Calculated properties

compound, system, functional, remark, energy relative to 0.5 perovskite SrTiO3 + 0.5 perovskite SrSnO3 [meV per formula unit]
"SrTiO3/SrSnO3 superlattice (perovskite structure, (001) orientation)", "alternating layers 1 and 1 cation planes thick, mechanically free", DFT-LDA, not checked against measurements, 34.6